Crystal	Case	Functional	Remark	Result
FE Hf0.5Zr0.5O2(111) (Pca2_1) between N-terminated VN(111) plates with no voltage across them	6 cation planes thick, ordered alloy, rock-salt VN strained to fit the film, abrupt single-domain model, polarization counted from cubic fluorite, at the interface that the polarization points toward	r²SCAN+rVV10	not checked against measurements; the electrode is strained by up to 6.9%; an electrode reconstructed	number of contacts from film Zr to electrode V, normalized by interface area 6.6 per nm²; closest Zr(film)···V(electrode) contact 2.97 Å; average Zr(film)–V(electrode) contact distance 3.10 Å; number of contacts from film Hf to electrode V, normalized by interface area 8.8 per nm²; closest Hf(film)···V(electrode) contact 3.22 Å; average Hf(film)–V(electrode) contact distance 3.44 Å
a shorted capacitor of polar (Pca21) ZrO2 (001) between VO2-ended SrVO3(001) electrodes	8 cation planes thick, cubic perovskite SrVO3 strained to fit the film, abrupt single-domain model, polarization counted from cubic fluorite, at the interface that the polarization points toward	r²SCAN+rVV10	not checked against measurements; the electrode is strained by up to 6.3%; an electrode reconstructed	number of contacts from film Zr to electrode V, normalized by interface area 30.0 per nm²; closest Zr(film)···V(electrode) contact 2.99 Å; average Zr(film)–V(electrode) contact distance 3.29 Å; number of contacts from film Zr to electrode Sr, normalized by interface area 7.5 per nm²; closest Zr(film)···Sr(electrode) contact 4.13 Å; average Zr(film)–Sr(electrode) contact distance 4.13 Å